Computed values

Within r²SCAN+rVV10, a 5-layer stack of WS2 in AbA BcB AbA BcB AbA stacking (sites lettered from the bottom, anions in capitals) is found to have a lattice constant (fixed at the lone layer's) of 3.173 Å, an electrostatic potential step (vacuum above minus below) of 0.0 mV and an out-of-plane 2D polarization (positive upward) of 0.000 pC/m.
Within r²SCAN, the chlorine interstitial in zincite (ZnO) is found to have a Bader charge of the Cl atom (defect charge +1) of 0.08 e, a Bader charge of the Cl atom (defect charge 0) of -0.50 e and a Bader charge of the Cl atom (defect charge -1) of -0.67 e.
Within HSE06-D3//r²SCAN+rVV10, octafluorocyclobutane adsorbed on a free monolayer of MoS2, with one top S in 16 missing (coverage 0.72 per nm², intact) (remark: not checked against measurements) is found to have an adsorption energy (negative if bound) of -0.38 eV.
Within optB88-vdW//rev-vdW-DF2, Rh(CH2CHCCH2) adsorbed on the Rh (111) facet (remark: the same calculation in rev-vdW-DF2 missed its lab check) is found to have a formation energy (against Rh(s), CH4(g) and H2(g)) of 4.25 eV.
The reaction AsH3(g) → AsH2* + H* (dissociative adsorption) at two bonded surface atoms (bare Ge and bare Ge) on H-covered Ge(110) surface, apart from the reacting sites (1.36 nm² cell) was studied in transition-state theory on HSE06-D3(BJ)//r²SCAN+rVV10 (remark: r2SCAN+rVV10 missed its lab check on barriers), where its log10 of the rate of crossing the barrier in s⁻¹ (from the gas at 1 Torr, per free site, 300 °C) equals 3.1, its log10 of the rate of crossing the barrier in s⁻¹ (from the gas at 1 Torr, per free site, 400 °C) equals 3.0, its log10 of the rate of crossing the barrier in s⁻¹ (from the gas at 1 Torr, per free site, 500 °C) equals 2.9, its log10 of the rate constant of crossing the barrier in s⁻¹ (from the adsorbed state, 300 °C) equals 6.7, its log10 of the rate constant of crossing the barrier in s⁻¹ (from the adsorbed state, 400 °C) equals 7.6 and its log10 of the rate constant of crossing the barrier in s⁻¹ (from the adsorbed state, 500 °C) equals 8.2.
An In atom (bonded to 4 O; to 5 O without the defect; 2.62 Å from the defect) at an O vacancy (charge +2; the missing O was bonded to 4 In; nearest metals In at 2.2 Å, In at 2.5 Å, In at 2.6 Å, In at 2.6 Å and Zn at 2.9 Å) in amorphous In-Zn-O with In:Zn = 1:3 was studied in HSE06 on r²SCAN geometries (remark: such values missed their lab check, which had only other elements; a learned potential made the glass), where its quadrupole coupling C_Q of ¹¹⁵In equals 397 MHz.
The reaction HfCl4 → HfCl3* + Cl* on amorphous MoO3 with 4.1 OH per nm² (a model of molybdenum's native oxide) (1.46 nm² cell) was studied in r²SCAN+rVV10 (remark: not checked against measurements; one patch of a glass that a learned potential made), where its reaction energy (from the separated reactants to the adsorbed products) equals -1.01 eV.
Within harmonic transition-state theory on r²SCAN+rVV10//rev-vdW-DF2, the reaction MoO((CH3)3CN)* → Mo((CH3)3CN)* + O* on Mo(110) (remark: the same calculation in rev-vdW-DF2 missed its lab check on barriers; a bond is so stretched that an adsorbate may be little more than its pieces; a ligand is bound by another atom than usual; the saddle has no imaginary mode on a rigid slab; the barrier may be too low, as DFT didn't follow the whole path; an earlier saddle may be higher) is found to have a log10 of the backward rate constant in s⁻¹ (300 °C, per site at unit coverages) of 7.8.